Computed values

We ran PBEsol on HSE06 geometries on interstitial H (charge +1; 0.8 Å into the amorphous SiO2 from the interface at the C face (000-1) of 4H-SiC; nearest its centre are H at 0.0 Å, O at 1.0 Å and O at 1.5 Å) in a stack of SiO$_2$ (nitrided) on SiC (4H polytype, polar planes) (remark: atoms' shifts narrowly missed their lab check; one small model of the interface) and found that its initial-state shift in the 1s binding energy of one oxygen atom caused by the defect centered 1.0 Å away is 2.74 eV, its initial-state shift in the 1s binding energy of one oxygen atom caused by the defect centered 1.5 Å away is 1.51 eV, its initial-state shift in the 1s binding energy of one carbon atom caused by the defect centered 2.0 Å away is 0.87 eV, its initial-state shift in the 2p binding energy of one silicon atom caused by the defect centered 2.3 Å away is 1.30 eV, its initial-state shift in the 1s binding energy of one carbon atom caused by the defect centered 2.5 Å away is 0.72 eV and its defect-induced initial-state Si 2p binding-energy shift for one atom 2.6 Å from the defect center (lower-valued of 2 site types at that distance) is 0.58 eV.
When an O vacancy (charge +2; 1.9 Å into the amorphous Al2O3 from the interface; nearest its centre are O at 1.8 Å, Al at 2.0 Å and O at 2.0 Å) in a stack of a-HfO$_2$-coated a-Al$_2$O$_3$ is calculated with PBEsol on HSE06 geometries (remark: atoms' shifts narrowly missed their lab check; one small model of the interface; includes a wider rearrangement of the stack), the defect-induced O 1s BE shift without final-state effects (one atom 3.4 Å from the defect center, higher signed value of the 2 site types there) is 0.44 eV, the initial-state shift in the 2p binding energy of one aluminum atom caused by the defect centered 3.4 Å away is 1.04 eV, the initial-state shift in the 1s binding energy of one oxygen atom caused by the defect centered 3.5 Å away is 0.28 eV and the initial-state shift in the 2p binding energy of one aluminum atom caused by the defect centered 3.6 Å away is 0.82 eV.
We ran PBEsol on HSE06 geometries on interstitial H (charge +1; 4.8 Å into the amorphous SiO2 from the interface; nearest its centre are H at 0.0 Å, O at 1.1 Å and O at 1.4 Å) in a stack of model structure 3 for the SiO$_2$-on-Si(001) system (remark: atoms' shifts narrowly missed their lab check; one small model of the interface) and found that its initial-state shift in the 1s binding energy of one oxygen atom caused by the defect centered 1.1 Å away is 2.96 eV, its initial-state shift in the 1s binding energy of one oxygen atom caused by the defect centered 1.4 Å away is 1.87 eV, its initial-state shift in the 2p binding energy of one silicon atom caused by the defect centered 2.3 Å away is 1.47 eV, its initial-state shift in the 1s binding energy of one oxygen atom caused by the defect centered 2.4 Å away is 1.30 eV, its defect-induced initial-state Si 2p binding-energy shift for one atom 2.4 Å from the defect center (lower-valued of 2 site types at that distance) is 1.25 eV and its defect-induced Si 2p BE shift without final-state effects (one atom 2.4 Å from the defect center, higher signed value of the 2 site types there) is 1.39 eV.
We ran PBEsol on HSE06 geometries on a Si dangling bond (backed by two Si and one O) (charge -1; 0.2 Å into the Si from the Si/SiO2 interface at the channel's upper face; nearest its centre are Si at 0.0 Å, O at 1.7 Å and Si at 2.4 Å) in a stack of HfO2/SiO2 on Si(001) (model 2) (remark: atoms' shifts narrowly missed their lab check; one small model of the interface) and found that its initial-state contribution to the defect-induced O 1s binding-energy shift ΔE$_B$ of an individual atom 4.2 Å from the defect center (algebraically largest of 3 distinct shifts at that distance) is -0.08 eV.
When interstitial O (1.7 Å into the monoclinic HfO2(010) from the electrode's outer plane; nearest its centre are O at 0.0 Å, Ti at 1.9 Å and Hf at 2.0 Å) in a stack of TiN(001)/m-HfO$_2$(010)/TiN(001) stack with 3.7 extra O atoms per nm² is calculated with PBEsol on r2SCAN geometries (remark: atoms' shifts narrowly missed their lab check; one small model of the interface; includes a wider rearrangement of the stack), the defect-induced initial-state O 1s binding-energy shift for one atom 3.1 Å from the defect center (lower-valued of 2 site types at that distance) is -0.03 eV, the defect-induced O 1s BE shift without final-state effects (one atom 3.1 Å from the defect center, higher signed value of the 2 site types there) is 0.18 eV, the change in O 1s binding energy on introducing the defect (initial-state model, 2-atom average at 3.2 Å from the defect centre) is 0.01 eV, the initial-state shift in the 1s binding energy of one oxygen atom caused by the defect centered 3.3 Å away is -0.03 eV, the initial-state shift in the 1s binding energy of one oxygen atom caused by the defect centered 3.4 Å away is 0.01 eV and the initial-state shift in the 1s binding energy of one nitrogen atom caused by the defect centered 3.5 Å away is 0.02 eV.
We ran PBEsol on HSE06 geometries on an O vacancy with added N (charge +3; spin moment 2 μB; 2.2 Å into the amorphous Al2O3 from the interface; nearest its centre are N at 0.0 Å, O at 1.2 Å and Al at 2.0 Å) in a stack of amorphous Al2O3 on amorphous InGaZnO4 (remark: atoms' shifts narrowly missed their lab check; one small model of the interface; includes a wider rearrangement of the stack; atoms move off their sites) and found that its initial-state contribution to the defect-induced O 1s binding-energy shift ΔE$_B$ of an individual atom 2.8 Å from the defect center (algebraically largest of 4 distinct shifts at that distance) is 0.87 eV, its initial-state shift in the 2p binding energy of one aluminum atom caused by the defect centered 2.8 Å away is 1.01 eV, its initial-state shift in the 1s binding energy of one oxygen atom caused by the defect centered 2.9 Å away is 1.07 eV, its initial-state shift in the 1s binding energy of one oxygen atom caused by the defect centered 3.2 Å away is 0.83 eV, its defect-induced initial-state Al 2p binding-energy shift for one atom 3.2 Å from the defect center (lower-valued of 2 site types at that distance) is 0.34 eV and its defect-induced Al 2p BE shift without final-state effects (one atom 3.2 Å from the defect center, higher signed value of the 2 site types there) is 0.66 eV.
We ran PBEsol on HSE06 geometries on interstitial H (charge +1; 5.7 Å into the amorphous SiO2 from the interface; nearest its centre are H at 0.0 Å, O at 1.0 Å and O at 1.9 Å) in a stack of a-HfO$_2$-coated a-SiO$_2$ (remark: atoms' shifts narrowly missed their lab check; one small model of the interface) and found that its initial-state shift in the 1s binding energy of one oxygen atom caused by the defect centered 3.4 Å away is 1.07 eV.
When a Ga vacancy with added H (charge -2; 2.9 Å into the amorphous InGaZnO4 from the interface; nearest its centre are H at 0.7 Å, O at 1.3 Å and O at 1.7 Å) in a stack of amorphous SiO2 on amorphous InGaZnO4 is calculated with PBEsol on HSE06 geometries (remark: atoms' shifts narrowly missed their lab check; one small model of the interface; includes a wider rearrangement of the stack), the initial-state shift in the 1s binding energy of one oxygen atom caused by the defect centered 1.3 Å away is -0.09 eV, the initial-state shift in the 1s binding energy of one oxygen atom caused by the defect centered 1.7 Å away is -0.96 eV, the initial-state shift in the 2p binding energy of one zinc atom caused by the defect centered 2.3 Å away is -0.32 eV, the initial-state shift in the 1s binding energy of one oxygen atom caused by the defect centered 2.5 Å away is -0.60 eV, the initial-state shift in the 3d binding energy of one indium atom caused by the defect centered 2.7 Å away is 0.09 eV and the initial-state shift in the 1s binding energy of one oxygen atom caused by the defect centered 2.7 Å away is -1.04 eV.
We ran PBEsol on r2SCAN geometries on an O vacancy (2.0 Å into the monoclinic ZrO2(010) from the electrode's outer plane; nearest its centre are O at 0.9 Å, Zr at 2.1 Å and Ti at 2.2 Å) in a stack of TiN(001)/m-ZrO$_2$(010)/TiN(001) stack with 5.5 extra O atoms per nm² (remark: atoms' shifts narrowly missed their lab check; one small model of the interface; includes a wider rearrangement of the stack; atoms move off their sites; the defect has rebonded away from its first site) and found that its initial-state shift in the 1s binding energy of one oxygen atom caused by the defect centered 0.9 Å away is 0.21 eV, its initial-state shift in the 3d binding energy of one zirconium atom caused by the defect centered 2.1 Å away is 0.17 eV, its initial-state shift in the 2p binding energy of one titanium atom caused by the defect centered 2.2 Å away is -0.45 eV, its initial-state shift in the 1s binding energy of one oxygen atom caused by the defect centered 2.4 Å away is -0.33 eV, its initial-state shift in the 1s binding energy of one oxygen atom caused by the defect centered 2.5 Å away is -0.07 eV and its initial-state shift in the 1s binding energy of one nitrogen atom caused by the defect centered 2.6 Å away is 0.06 eV.
We ran PBEsol on r2SCAN geometries on Al on W's site (in the electrode's outer plane; nearest its centre are Al at 0.0 Å, O at 1.9 Å and W at 2.7 Å) in a stack of monoclinic HfO$_2$(010) sandwiched between W(110) electrodes with 5.6 additional O atoms/nm² (remark: atoms' shifts narrowly missed their lab check; one small model of the interface) and found that its initial-state shift in the 1s binding energy of one oxygen atom caused by the defect centered 3.4 Å away is 0.05 eV and its initial-state shift in the 1s binding energy of one oxygen atom caused by the defect centered 3.7 Å away is -0.03 eV.
We ran PBEsol on HSE06 geometries on an O vacancy with added 2 H (charge +2; 1.4 Å into the amorphous Al2O3 from the interface; nearest its centre are Al at 1.3 Å, O at 1.4 Å and O at 1.5 Å) in a stack of amorphous Al2O3 on amorphous InGaZn4O7 (remark: atoms' shifts narrowly missed their lab check; one small model of the interface; includes a wider rearrangement of the stack) and found that its initial-state shift in the 1s binding energy of one oxygen atom caused by the defect centered 3.8 Å away is 0.85 eV, its initial-state shift in the 1s binding energy of one oxygen atom caused by the defect centered 4.0 Å away is 0.21 eV, its initial-state shift in the 2p binding energy of one zinc atom caused by the defect centered 4.2 Å away is 0.41 eV, its initial-state shift in the 2p binding energy of one aluminum atom caused by the defect centered 4.5 Å away is 0.71 eV, its initial-state shift in the 1s binding energy of one oxygen atom caused by the defect centered 5.0 Å away is 0.60 eV and its initial-state shift in the 2p binding energy of one aluminum atom caused by the defect centered 5.3 Å away is 0.57 eV.
When interstitial B (1.6 Å into the orthorhombic Hf0.5Zr0.5O2 from the electrode's outer plane that the polarization points towards; nearest its centre are B at 0.0 Å, O at 1.5 Å and Ti at 2.2 Å) in a stack of orthorhombic Hf$_{0.5}$Zr$_{0.5}$O$_2$ sandwiched between two TiN(111) electrodes with 5.6 extra O/nm² is calculated with PBEsol on r2SCAN geometries (remark: atoms' shifts narrowly missed their lab check; one small model of the interface; the oxide has a head-to-head domain wall; includes a wider rearrangement of the stack; atoms move off their sites), the initial-state shift in the 1s binding energy of one oxygen atom caused by the defect centered 2.8 Å away is 0.19 eV, the initial-state shift in the 4f binding energy of one hafnium atom caused by the defect centered 2.8 Å away is 0.17 eV, the initial-state shift in the 1s binding energy of one oxygen atom caused by the defect centered 3.0 Å away is 0.01 eV, the defect-induced initial-state O 1s binding-energy shift for one atom 3.1 Å from the defect center (lower-valued of 2 site types at that distance) is -0.26 eV, the defect-induced O 1s BE shift without final-state effects (one atom 3.1 Å from the defect center, higher signed value of the 2 site types there) is 0.11 eV and the initial-state shift in the 1s binding energy of one nitrogen atom caused by the defect centered 3.1 Å away is -0.08 eV.